{"formula": "low-density a-InGaZnO4 model with ρ = 5.53 g·cm⁻³", "case": "Zn atom (bonded to 4 O; 2.90 Å from the defect) at interstitial H (charge +1; as a hydroxyl; nearest metals Zn at 2.5 Å, Ga at 2.7 Å, In at 2.8 Å, Zn at 2.9 Å and Zn at 3.0 Å)", "xc": "r2SCAN", "remark": "not checked against measurements; a learned potential made the glass; without the cell's charged background, about 0.2 eV higher per unit of positive charge; with the core hole its sign may differ", "Zn 1s XPS binding energy shift (initial-state approximation) referenced to the mean of all Zn sites in the defect-free film [eV]": -0.05, "defect-induced initial-state shift in the Zn 1s binding energy of the same atom [eV]": 0.10}
{"formula": "amorphous oxide of In and Zn in the atomic ratio 1:3", "case": "Zn atom (bonded to 4 O and 1 H; to 5 O without the defect; 1.72 Å from the defect) at an O vacancy holding two H (charge 0; as two H on metals; the missing O was bonded to 2 In and 2 Zn; nearest metals Zn at 1.9 Å, Zn at 2.3 Å, In at 2.4 Å, In at 2.6 Å and Zn at 2.7 Å)", "xc": "r2SCAN", "remark": "not checked against measurements; a learned potential made the glass; includes a lasting rearrangement of the glass; with the core hole its sign may differ", "Zn 1s XPS binding energy shift (initial-state approximation) referenced to the mean of all Zn sites in the defect-free film [eV]": 0.44, "defect-induced initial-state shift in the Zn 1s binding energy of the same atom [eV]": 0.24}
{"formula": "amorphous In-Ga-Zn oxide (In:Ga:Zn = 1:3:2)", "case": "Zn atom (bonded to 5 O; 3.80 Å from the defect) at interstitial H (charge -1; as H on metal; nearest metals Zn at 1.7 Å, Zn at 2.1 Å, Ga at 2.5 Å, In at 3.2 Å and Zn at 3.4 Å)", "xc": "r2SCAN", "remark": "not checked against measurements; a learned potential made the glass; usually not the lowest form at this charge; without the cell's charged background, about 0.2 eV higher per unit of positive charge; with the core hole its sign may differ", "Zn 1s XPS binding energy shift (initial-state approximation) referenced to the mean of all Zn sites in the defect-free film [eV]": 0.08, "defect-induced initial-state shift in the Zn 1s binding energy of the same atom [eV]": -0.07}
{"formula": "amorphous In-Ga-Zn oxide (In:Ga:Zn = 1:3:6)", "case": "Zn atom (bonded to 3 O; 3.81 Å from the defect) at an O vacancy (charge 0; the missing O was bonded to 2 Ga and 1 Zn; nearest metals Ga at 1.3 Å, Ga at 1.7 Å, Zn at 2.3 Å, Ga at 3.1 Å and Zn at 3.1 Å)", "xc": "r2SCAN", "remark": "not checked against measurements; a learned potential made the glass; with the core hole its sign may differ", "Zn 1s XPS binding energy shift (initial-state approximation) referenced to the mean of all Zn sites in the defect-free film [eV]": 0.78, "defect-induced initial-state shift in the Zn 1s binding energy of the same atom [eV]": 0.06}
{"formula": "amorphous InGaZnO_x (In/Ga/Zn molar ratio 3/2/1)", "case": "Zn atom (bonded to 4 O and 1 H; to 4 O without the defect; 2.19 Å from the defect) at an O vacancy holding two H (charge +2; as one H on metal and a hydroxyl; the missing O was bonded to 2 In, 1 Ga and 1 Zn; nearest metals Ga at 1.9 Å, Zn at 2.4 Å, In at 2.7 Å, In at 3.0 Å and In at 3.7 Å)", "xc": "r2SCAN", "remark": "not checked against measurements; a learned potential made the glass; without the cell's charged background, about 0.2 eV higher per unit of positive charge; with the core hole its sign may differ", "Zn 1s XPS binding energy shift (initial-state approximation) referenced to the mean of all Zn sites in the defect-free film [eV]": 0.82, "defect-induced initial-state shift in the Zn 1s binding energy of the same atom [eV]": 0.57}
{"formula": "amorphous InGaZnO_x (In/Ga/Zn molar ratio 2/1/1)", "case": "Zn atom (bonded to 3 O; 3.62 Å from the defect) at an O vacancy holding one H (charge +1; as H on metal; the missing O was bonded to 3 In and 1 Zn; nearest metals Zn at 1.9 Å, In at 2.1 Å, In at 2.5 Å, In at 2.6 Å and Zn at 3.5 Å)", "xc": "r2SCAN", "remark": "not checked against measurements; a learned potential made the glass; without the cell's charged background, about 0.2 eV higher per unit of positive charge; with the core hole its sign may differ", "Zn 1s XPS binding energy shift (initial-state approximation) referenced to the mean of all Zn sites in the defect-free film [eV]": 0.44, "defect-induced initial-state shift in the Zn 1s binding energy of the same atom [eV]": 0.01}
{"formula": "amorphous In-Ga-Zn oxide (In:Ga:Zn = 1:1:2)", "case": "Zn atom (bonded to 4 O; 2.94 Å from the defect) at an O vacancy holding one H (charge +1; as H on metal; the missing O was bonded to 1 In and 2 Zn; nearest metals Zn at 1.8 Å, In at 2.0 Å, Zn at 2.8 Å, Zn at 2.9 Å and Zn at 3.0 Å)", "xc": "r2SCAN", "remark": "not checked against measurements; a learned potential made the glass; without the cell's charged background, about 0.2 eV higher per unit of positive charge; with the core hole its sign may differ", "Zn 1s XPS binding energy shift (initial-state approximation) referenced to the mean of all Zn sites in the defect-free film [eV]": 0.43, "defect-induced initial-state shift in the Zn 1s binding energy of the same atom [eV]": 0.13}
{"formula": "amorphous oxide of Ga and Zn in the atomic ratio 1:5", "case": "Zn atom (bonded to 4 O; 3.47 Å from the defect) at an O vacancy (charge 0; the missing O was bonded to 4 Zn; nearest metals Zn at 1.4 Å, Zn at 1.9 Å, Zn at 1.9 Å, Ga at 3.3 Å and Zn at 3.5 Å)", "xc": "r2SCAN", "remark": "not checked against measurements; a learned potential made the glass; with the core hole its sign may differ", "Zn 1s XPS binding energy shift (initial-state approximation) referenced to the mean of all Zn sites in the defect-free film [eV]": -0.14, "defect-induced initial-state shift in the Zn 1s binding energy of the same atom [eV]": -0.32}
{"formula": "amorphous InGaZnO_x (In/Ga/Zn molar ratio 2/1/2)", "case": "Zn atom (bonded to 4 O; 3.79 Å from the defect) at an O vacancy (charge +2; the missing O was bonded to 2 In and 2 Zn; nearest metals Zn at 1.8 Å, In at 2.3 Å, Zn at 2.9 Å, In at 2.9 Å and Zn at 3.2 Å)", "xc": "r2SCAN", "remark": "not checked against measurements; a learned potential made the glass; without the cell's charged background, about 0.2 eV higher per unit of positive charge; with the core hole its sign may differ", "Zn 1s XPS binding energy shift (initial-state approximation) referenced to the mean of all Zn sites in the defect-free film [eV]": 0.04, "defect-induced initial-state shift in the Zn 1s binding energy of the same atom [eV]": 0.08}
{"formula": "amorphous InGaZnO_x (In/Ga/Zn molar ratio 1/1/4)", "case": "Zn atom (bonded to 4 O; 3.21 Å from the defect) at an O vacancy holding two H (charge +2; as one H on metal and a hydroxyl; the missing O was bonded to 1 In and 3 Zn; nearest metals Zn at 1.9 Å, Zn at 2.0 Å, Zn at 2.4 Å, In at 2.6 Å and Ga at 3.1 Å)", "xc": "r2SCAN", "remark": "not checked against measurements; a learned potential made the glass; without the cell's charged background, about 0.2 eV higher per unit of positive charge; with the core hole its sign may differ", "Zn 1s XPS binding energy shift (initial-state approximation) referenced to the mean of all Zn sites in the defect-free film [eV]": -0.01, "defect-induced initial-state shift in the Zn 1s binding energy of the same atom [eV]": 0.24}
{"formula": "amorphous InGaZnO_x (In/Ga/Zn molar ratio 5/1/6)", "case": "Zn atom (neighbours O at 1.87, 1.97 and 2.03 Å; H at 1.63 Å; nearest metal Zn at 2.60 Å; 1.63 Å from the defect) at an O vacancy holding one H (charge -1; as H on metal; the missing O was bonded to 2 In and 2 Zn; nearest metals Zn at 2.0 Å, Zn at 2.1 Å, In at 2.1 Å, In at 2.3 Å and In at 3.7 Å)", "xc": "r2SCAN", "remark": "not checked against measurements; a learned potential made the glass; metals trap two of the electrons, and in HSE06 such forms are almost never as stable as charge +1; includes a lasting rearrangement of the glass; without the cell's charged background, about 0.2 eV higher per unit of positive charge; with the core hole its sign may differ", "Zn 1s XPS binding energy shift (initial-state approximation) referenced to the mean of all Zn sites in the defect-free film [eV]": 0.56, "defect-induced initial-state shift in the Zn 1s binding energy of the same atom [eV]": 0.70}
{"formula": "amorphous InGaZnO_x (In/Ga/Zn molar ratio 5/1/3)", "case": "Zn atom (bonded to 4 O; 3.57 Å from the defect) at interstitial H (charge -1; as H on metal; nearest metals In at 1.8 Å, In at 2.3 Å, In at 2.4 Å, Zn at 2.7 Å and In at 3.4 Å)", "xc": "r2SCAN", "remark": "not checked against measurements; a learned potential made the glass; usually not the lowest form at this charge; includes a lasting rearrangement of the glass; without the cell's charged background, about 0.2 eV higher per unit of positive charge; with the core hole its sign may differ", "Zn 1s XPS binding energy shift (initial-state approximation) referenced to the mean of all Zn sites in the defect-free film [eV]": -0.14, "defect-induced initial-state shift in the Zn 1s binding energy of the same atom [eV]": -0.03}
{"formula": "amorphous oxide of Ga and Zn in the atomic ratio 1:1", "case": "Zn atom (bonded to 4 O; 3.67 Å from the defect) at an O vacancy (charge 0; the missing O was bonded to 3 Ga; nearest metals Ga at 1.5 Å, Ga at 1.7 Å, Ga at 2.7 Å, Zn at 3.1 Å and Zn at 3.2 Å)", "xc": "r2SCAN", "remark": "not checked against measurements; a learned potential made the glass; with the core hole its sign may differ", "Zn 1s XPS binding energy shift (initial-state approximation) referenced to the mean of all Zn sites in the defect-free film [eV]": -0.10, "defect-induced initial-state shift in the Zn 1s binding energy of the same atom [eV]": -0.19}
{"formula": "amorphous In-Zn oxide (In:Zn = 1:5)", "case": "Zn atom (bonded to 4 O; 3.19 Å from the defect) at interstitial H (charge -1; as H on metal; nearest metals Zn at 1.7 Å, Zn at 1.9 Å, Zn at 2.3 Å, Zn at 2.6 Å and Zn at 3.1 Å)", "xc": "r2SCAN", "remark": "not checked against measurements; a learned potential made the glass; usually not the lowest form at this charge; without the cell's charged background, about 0.2 eV higher per unit of positive charge; with the core hole its sign may differ", "Zn 1s XPS binding energy shift (initial-state approximation) referenced to the mean of all Zn sites in the defect-free film [eV]": 0.10, "defect-induced initial-state shift in the Zn 1s binding energy of the same atom [eV]": 0.02}
{"formula": "amorphous In-Ga-Zn oxide (In:Ga:Zn = 4:2:3)", "case": "Zn atom (bonded to 4 O; to 5 O without the defect; 2.73 Å from the defect) at an O vacancy (charge 0; the missing O was bonded to 1 In, 1 Ga and 1 Zn; nearest metals In at 1.4 Å, Zn at 1.9 Å, Zn at 2.7 Å, Ga at 3.1 Å and In at 3.4 Å)", "xc": "r2SCAN", "remark": "not checked against measurements; a learned potential made the glass; with the core hole its sign may differ", "Zn 1s XPS binding energy shift (initial-state approximation) referenced to the mean of all Zn sites in the defect-free film [eV]": 0.03, "defect-induced initial-state shift in the Zn 1s binding energy of the same atom [eV]": -0.18}